r2SCAN+rVV10 run on C24H38N4NiO4P2S4 (P-1, No. 2) finished: elastic constant (C24) = -5.7 GPa, elastic constant (C25) = -5.6 GPa, elastic constant (C26) = 0.2 GPa, elastic constant (C34) = -12.7 GPa, elastic constant (C35) = -8.2 GPa, elastic constant (C36) = 7.8 GPa
DFT (r2SCAN) run on RhFe2 (I4/mmm, No. 139) finished: elastic constant (C11) = 292 GPa, elastic constant (C12) = 157 GPa, elastic constant (C13) = 159 GPa, elastic constant (C33) = 278 GPa, elastic constant (C44) = 119 GPa, elastic constant (C66) = 112 GPa
DFT (r2SCAN) run on IrMo2Ta3 (Cmmm, No. 65) finished: elastic constant (C11) = 397 GPa, elastic constant (C12) = 207 GPa, elastic constant (C13) = 180 GPa, elastic constant (C22) = 407 GPa, elastic constant (C23) = 171 GPa, elastic constant (C33) = 425 GPa
DFT (r2SCAN) run on IrScBi2O8 (Cmmm, No. 65) finished: elastic constant (C44) = 58.2 GPa, elastic constant (C55) = 86.6 GPa, elastic constant (C66) = 23.7 GPa
DFT (r2SCAN) run on Zr3Cu2Zn (P4/mmm) finished: elastic constant (C11) = 145 GPa, elastic constant (C12) = 104 GPa, elastic constant (C13) = 101 GPa, elastic constant (C33) = 147 GPa, elastic constant (C44) = 50.2 GPa, elastic constant (C66) = 51.6 GPa
DFT (r2SCAN) run on AlRh2La2 (C2/c, No. 15) finished: elastic constant (C44) = 20.5 GPa, elastic constant (C55) = 14.1 GPa, elastic constant (C66) = 33.5 GPa, elastic constant (C15) = -6.4 GPa, elastic constant (C25) = 11.0 GPa, elastic constant (C35) = 2.3 GPa
r2SCAN+rVV10 run on C11H9FN2O2 (P-1) finished: elastic constant (C24) = -3.9 GPa, elastic constant (C25) = -0.4 GPa, elastic constant (C26) = -1.9 GPa, elastic constant (C34) = 2.3 GPa, elastic constant (C35) = 1.0 GPa, elastic constant (C36) = -1.4 GPa
DFT (r2SCAN) run on PtCaSi (Pnma, No. 62) finished: elastic constant (C44) = 59.6 GPa, elastic constant (C55) = 37.3 GPa, elastic constant (C66) = 32.5 GPa